Calculated properties

We ran DFT-PBEsol on the band of the bend of CH bonded to two C (mixed with the C-C stretch of CH bonded to two C; O-C stretch of CH3 bonded to O; the 3rd highest in wavenumber of 8 such; one mode per cell) at the reacting site after the step O-H* + SiPh(OMe)3 → O-SiPh(OMe)2* + MeOH on α-cristobalite SiO2(101) surface with 4.9 single silanol groups per nm² (in-plane cell area of 1.6 nm²) (remark: not checked against measurements; another conformer than in r2SCAN+rVV10; the product may have lower forms; rough, from few k-points) and found that its IR band intensity per simulation cell (sum over both field directions parallel to the surface) is 9.8 km/mol.